Simulation summary

We ran ωB97X-D3(BJ) on the gas-phase formation of Ge(NH2)4 and HCl from GeCl(NH2)3 and NH3 by protonolysis and found that its ΔS_rxn at 298 K and 1 bar is -24.5 J/(mol K) and its change in zero-point energy on reaction is -6.4 kJ mol⁻¹.

We ran ωB97X-D3(BJ) on the gas-phase abstraction Mo((CH3)3CN)2Cl2 + SiCl3 → Mo((CH3)3CN)2Cl + SiCl4 and found that its ΔS_rxn at 298 K and 1 bar is -5.3 J/(mol K) and its change in zero-point energy on reaction is 0.6 kJ mol⁻¹.

We ran ωB97X-D3(BJ) on the gas-phase abstraction reaction of O atoms with AlH(CH3)2 to give AlH(CH2)(CH3) and OH and found that its ΔS_rxn at 298 K and 1 bar is 19.4 J/(mol K) and its change in zero-point energy on reaction is -10.0 kJ mol⁻¹.

We ran ωB97X-D3(BJ) on the gas-phase protolysis WO2Cl2 + CH3CH(CH3)OH → WO2(CH3CH(CH3)O)Cl + HCl and found that its ΔS_rxn at 298 K and 1 bar is -26.8 J/(mol K) and its change in zero-point energy on reaction is -10.3 kJ mol⁻¹.